r2SCAN meta-GGA run on cubic ScYF6 [Fm-3m] finished: vibrational free energy at 50 K = 46 meV per atom, vibrational free energy at 100 K = 43 meV per atom, vibrational free energy at 200 K = 28 meV per atom, vibrational free energy at 298 K = 3 meV per atom, vibrational free energy at 600 K = -113 meV per atom, vibrational free energy at 1000 K = -324 meV per atom